Computed values

When CaCoPt2Si2 (Cmmm) is calculated with r2SCAN, the g(E_F) is 0.35 per eV per atom.
We ran r2SCAN on Na3(CO3)F (R-3c) and found that its m_h (∥ ab) is 6.5 m0 and its hole effective mass along c is 7.5 m0.
When Ca2PoF2 (I4/mmm) is calculated with r2SCAN shifted to the HSE06 gap, the static index of refraction (electronic only) is 2.32, the electronic part of the relative permittivity (ε_el) is 5.39, the refractive index at 589 nm is 2.52, the long-wavelength birefringence is 0.282, the birefringence value (Δn) at λ = 589 nm is 0.431 and the direct absorption edge (α = 1 μm⁻¹) is 2.81 eV.
We ran r2SCAN on Ca2Ru2Ge2C (C2/m) and found that its calcium electric field gradient (V_zz) is -0.50 ×10²¹ V/m², its EFG asymmetry parameter η at the Ca site is 0.89, its Ca quadrupolar coupling magnitude is 0.493 MHz, its highest NQR transition frequency for Ca is 0.097 MHz, its ruthenium electric field gradient (V_zz) is 2.14 ×10²¹ V/m² and its EFG asymmetry parameter η at the Ru site is 0.55.
We ran r2SCAN on CsB3O5 (P212121) and found that its shear modulus is 12.8 GPa, its elastic modulus (E) is 33.5 GPa, its Poisson ratio is 0.31, its calculated density is 3.31 g/cm3, its bulk modulus B is 28.3 GPa and its A_U is 34. As measured, it has a density of 3.357 g/cm³ (single crystal).
When Cu4AuGa2 (Immm) is calculated with r2SCAN, the CIELAB lightness is 86, the a* value is 1, the yellowness (b*) is 2 and the colour coordinate C* (CIELAB) is 2.
When BaSnP2 (C2/c) is calculated with r2SCAN+rVV10, the atomic volume is 29 Å3/atom.
We ran r2SCAN on NbO2 (I41/a) and found that its nearest-neighbour bond length d(Nb–O) is 1.92 Å.